First-principles data

monoclinic Pd₈ZnIn₂ (C2/m, No. 12); DFT-r2SCAN; reflectivity at 450 nm 54 %; reflectivity at 550 nm 58 %; reflectivity at 633 nm 61 %; reflectivity at 650 nm 62 %
monoclinic PdRh₃Se₈ (C2/m, No. 12); r2SCAN+rVV10; reflectivity at 450 nm 52 %; reflectivity at 550 nm 52 %; reflectivity at 633 nm 52 %; reflectivity at 650 nm 52 %
PdSbTe (P213); DFT-r2SCAN; reflectivity at 450 nm 60 %; reflectivity at 550 nm 51 %; reflectivity at 633 nm 53 %; reflectivity at 650 nm 53 %
orthorhombic La₂YRu (Cmcm, No. 63); DFT-r2SCAN; reflectivity at 450 nm 56 %; reflectivity at 550 nm 54 %; reflectivity at 633 nm 53 %; reflectivity at 650 nm 53 %
tetragonal ordered YMg₀.₅Zn₁.₅Ga₂ (P-4m2, No. 115); DFT-r2SCAN; reflectivity at 450 nm 55 %; reflectivity at 550 nm 59 %; reflectivity at 633 nm 61 %; reflectivity at 650 nm 61 %
hexagonal Sc₂Co₃Zn (P6₃/mmc, No. 194); DFT-r2SCAN; reflectivity at 450 nm 58 %; reflectivity at 550 nm 57 %; reflectivity at 633 nm 62 %; reflectivity at 650 nm 61 %
monoclinic Zn₂Ga₃Al₄ (C2/m, No. 12); DFT-r2SCAN; reflectivity at 450 nm 91 %; reflectivity at 550 nm 90 %; reflectivity at 633 nm 88 %; reflectivity at 650 nm 88 %
orthorhombic Nd₂ReC₂ (Pnma, No. 62); DFT-r2SCAN; reflectivity at 450 nm 36 %; reflectivity at 550 nm 45 %; reflectivity at 633 nm 45 %; reflectivity at 650 nm 45 %
tetragonal CaNiRhGe₂ (I-4m2, No. 119); DFT-r2SCAN; reflectivity at 450 nm 44 %; reflectivity at 550 nm 41 %; reflectivity at 633 nm 49 %; reflectivity at 650 nm 51 %
monoclinic Y₃Ag₂Ge₄ (C2/m, No. 12); DFT-r2SCAN; reflectivity at 450 nm 50 %; reflectivity at 550 nm 50 %; reflectivity at 633 nm 51 %; reflectivity at 650 nm 50 %
tetragonal Mg₅PdCu₄ (P4/mmm, No. 123); DFT-r2SCAN; reflectivity at 450 nm 73 %; reflectivity at 550 nm 79 %; reflectivity at 633 nm 76 %; reflectivity at 650 nm 75 %
monoclinic AuSc₄TeSe₂ (P2/m, No. 10); DFT-r2SCAN; reflectivity at 450 nm 25 %; reflectivity at 550 nm 42 %; reflectivity at 633 nm 45 %; reflectivity at 650 nm 45 %
tetragonal Tl₈Bi (I4/mmm, No. 139); DFT-r2SCAN; reflectivity at 450 nm 72 %; reflectivity at 550 nm 72 %; reflectivity at 633 nm 73 %; reflectivity at 650 nm 73 %
monoclinic RhAgZn₄ (C2/m, No. 12); DFT-r2SCAN; reflectivity at 450 nm 51 %; reflectivity at 550 nm 56 %; reflectivity at 633 nm 60 %; reflectivity at 650 nm 62 %
rhombohedral Sc₈C₃O (R-3m, No. 166); DFT-r2SCAN; reflectivity at 450 nm 28 %; reflectivity at 550 nm 31 %; reflectivity at 633 nm 44 %; reflectivity at 650 nm 45 %
hexagonal Ba₅Al₅Sb (P-6m2, No. 187); DFT-r2SCAN; reflectivity at 450 nm 48 %; reflectivity at 550 nm 47 %; reflectivity at 633 nm 49 %; reflectivity at 650 nm 49 %
rhombohedral BaNi₂In (R-3m, No. 166); DFT-r2SCAN; reflectivity at 450 nm 53 %; reflectivity at 550 nm 47 %; reflectivity at 633 nm 49 %; reflectivity at 650 nm 49 %
tetragonal Pd₂Zn₅ (P4/mbm, No. 127); DFT-r2SCAN; reflectivity at 450 nm 50 %; reflectivity at 550 nm 54 %; reflectivity at 633 nm 68 %; reflectivity at 650 nm 70 %
Pt8In2Bi (P4/mmm); DFT-r2SCAN; reflectivity at 450 nm 64 %; reflectivity at 550 nm 67 %; reflectivity at 633 nm 69 %; reflectivity at 650 nm 68 %
tetragonal Mg₆Pd₂Au (P4₂/mnm, No. 136); DFT-r2SCAN; reflectivity at 450 nm 67 %; reflectivity at 550 nm 75 %; reflectivity at 633 nm 77 %; reflectivity at 650 nm 78 %
tetragonal ordered Hf₁.₅Zr₀.₅Mn (P4/mmm, No. 123); DFT-r2SCAN; reflectivity at 450 nm 52 %; reflectivity at 550 nm 55 %; reflectivity at 633 nm 59 %; reflectivity at 650 nm 60 %
hexagonal PaPuGa₆ (P-6m2, No. 187); DFT-r2SCAN; reflectivity at 450 nm 52 %; reflectivity at 550 nm 58 %; reflectivity at 633 nm 60 %; reflectivity at 650 nm 60 %
orthorhombic GdNiAl₂ (Cmcm, No. 63); DFT-r2SCAN; reflectivity at 450 nm 50 %; reflectivity at 550 nm 54 %; reflectivity at 633 nm 54 %; reflectivity at 650 nm 54 %
La3Hg2 (I4/mmm); DFT-r2SCAN; reflectivity at 450 nm 61 %; reflectivity at 550 nm 66 %; reflectivity at 633 nm 65 %; reflectivity at 650 nm 64 %